crystal; space group; system; functional; remark; result; expt.
tetragonal Nb3Cu2; I4/mmm, tetragonal; -; DFT (PBEsol); doubtful; unscreened plasma frequency along c 4.539 eV; -
trigonal Ca2Zn2O2SeTe; P3m1, trigonal; -; r2SCAN+D4; doubtful: it includes the strain energy of another functional's geometry; enthalpy of formation -1.9 eV per atom; -
rhombohedral CdZn2In2O6; R3m, rhombohedral; -; MACE-MPA-0 (machine-learned potential); without LO-TO splitting; ω_max(Γ) 624 cm-1; -
Al4Sn; I4/m; -; DFT (r2SCAN); -; N(E) within ~0.2 eV of E_F 0.405 states/eV per atom; -
stannite silver zinc tin sulfide; -; +1% biaxial strain in the (001) plane; WC; doubtful: the gap is so narrow that the bands may be crossed or inverted; computed smallest direct gap 0.129 eV; -
SrMnCoP2; I-4m2; -; PET-OMat-S (machine-learned potential); -; volume 17 A^3/atom; -
tetragonal Tl2BaPtO4; I-4m2, tetragonal; -; hybrid DFT (HSE06); -; enthalpy of formation -0.9 eV per atom; -
tetragonal Ti2Pt2GeSi; P-4m2, tetragonal; -; DFT (PBEsol); -; "m_h* (harmonic average over directions) 0.699 m_0; shear modulus (VRH average) 69.23 GPa; E_VRH 183.4 GPa; c11 280.7 GPa; c12 98.77 GPa"; -
wurtzite cadmium oxide; -; started as Cmc21; WC; -; energy difference ΔE with respect to the wurtzite phase 0.000 meV atom⁻¹; -
trigonal InGa5P4As2; P3m1, trigonal; on the lattice of InAl5P4As2; DFT (r2SCAN); without LO-TO splitting; ω_max(Γ) 377 cm-1; -
Cu2B2S3Se; C2; -1% biaxial strain in the (001) plane; PET-OMat-S (machine-learned potential); -; "ΔE vs. the undeformed cell 1.714 meV atom⁻¹; avg. in-plane stress (+ = tension) -1.898 GPa"; -
CdHgZn3Te5; Imm2; -; hybrid DFT (HSE06); -; computed smallest direct gap 1.455 eV; -
1T-hafnium disulfide; -; +2% uniaxial strain along [1-100]; r2SCAN+D3(BJ); -; "lattice parameter a 3.671 angstrom; unit-cell edge length c 5.843 angstrom; mass per unit volume 5.977 g/cm^3; mean nearest-neighbour distance 2.535 angstrom; minimum first-shell distance around S 2.535 angstrom; longest S bond length in the first coordination shell 2.553 angstrom"; "unstrained HfS2 (1T, P-3m1): a = 3.63 Å; unstrained HfS2 (hexagonal, P-3m1): density 6.03 g/cm³ (theoretical density)"
tetragonal Ga5P3As2; I-4m2, tetragonal; -; hybrid DFT (HSE06); -; computed smallest direct gap 2.084 eV; GaP0.6As0.4 (alloy, F-43m): smallest direct gap 2.16 eV (polycrystal, 1e+17 carriers per cm³, 300 K, electroreflectance)
cubic ZrRh3B; Pm-3m, cubic; -; DFT-LDA; -; lowest q = 0 optical phonon frequency ν_opt (minus sign if imaginary) 125.4 cm-1; -
Si2CN4; Aea2; -0.5% biaxial strain in the (001) plane; DFT (PBEsol); -; "lowest q = 0 optical phonon frequency ν_opt (minus sign if imaginary) 82.92 cm-1; mean high-frequency relative permittivity 3.564; isotropically averaged refractive index n(λ → ∞) 1.888"; -
cubic Al3GaN4; P-43m, cubic; -; PBE0; doubtful: it includes the strain energy of another functional's geometry; ΔE_mix vs. F-43m GaN and F-43m AlN 0.165 meV atom⁻¹; -
tetragonal SrCa2Ga3; P4/mmm, tetragonal; -; DFT (r2SCAN); -; "isotropically averaged Drude plasma energy 5.932 eV; Drude plasma frequency for light polarized in the basal plane 6.129 eV; unscreened plasma frequency along c 5.518 eV; orientation-averaged ρλ product 12.17 10⁻¹⁶ Ω m²; basal-plane ρλ 11.75 10⁻¹⁶ Ω m²; product of resistivity and electron mean free path along the c direction 13.09 10⁻¹⁶ Ω m²"; -
rhombohedral InSbGeTe4; R3m, rhombohedral; +2% biaxial strain in the (0001) plane, other dimensions held; rVV10; -; "ΔE vs. the undeformed cell 7.135 meV atom⁻¹; avg. in-plane stress (+ = tension) 1.716 GPa"; -
monoclinic InAuAs2; P2/m, monoclinic; -; hybrid DFT (HSE06); -; computed E_gap 0.0 eV; -
Li2AgAl; F-43m; -; optPBE-vdW; -; "N(E) within ~0.2 eV of E_F 0.333 states/eV per atom; Fermi velocity averaged over the Fermi surface 9.780 10⁵ m/s; isotropically averaged Drude plasma energy 7.426 eV; orientation-averaged ρλ product 9.092 10⁻¹⁶ Ω m²"; -
K2O; Pnma; -; DFT (PBEsol); without LO-TO splitting; ω_max(Γ) 318 cm-1; -
orthorhombic rubidium tantalate (RbTaO3); Cmmm, orthorhombic; on the lattice of KTaO3; hybrid DFT (HSE06); -; computed E_gap 3.6 eV; -
orthorhombic scandium oxyorthosilicate (Sc2SiO5); Cmc21, orthorhombic; -; DD-RSH-CAM; -; computed E_gap 7.9 eV; -
Ba4MgIn; P4/mmm; -; DFT (PBEsol); -; enthalpy of formation -0.2 eV per atom; -
hexagonal TiAu5; P-62m, hexagonal; -; PET-OMat-S (machine-learned potential); -; compression modulus 140 GPa; -
orthorhombic MnFe2Al3; Cmmm, orthorhombic; -; DFT (PBEsol); -; "N(E) within ~0.4 eV of E_F 0.777 states/eV per atom; maximum local spin moment 2.353 μB"; -
orthorhombic CdHg3SeTe3; Amm2, orthorhombic; -; DFT (PBEsol); -; "shear modulus (VRH average) 13.52 GPa; E_VRH 36.76 GPa; Hill-averaged Poisson ratio 0.360; longitudinal wave velocity of the polycrystalline aggregate 2.890 km/s; polycrystalline transverse sound velocity 1.353 km/s; Debye temperature from elastic constants 141.3 K"; -
CaGe3S4; Pm; -; rVV10; -; "polycrystalline transverse sound velocity 2.553 km/s; Debye temperature from elastic constants 300.1 K"; -
trigonal Pd2AuSbSn; P3m1, trigonal; -; MACE-MPA-0 (machine-learned potential); -; "c44 3.05 GPa; Hill-averaged Poisson ratio 0.460"; -
KScTeSe; P1; -; r2SCAN+D3(BJ)-ATM; -; m_h* (harmonic average over directions) 0.390 m_0; -
orthorhombic HgCd3STe3; Amm2, orthorhombic; -; vdW-DF2; -; computed E_gap 0.0 eV; -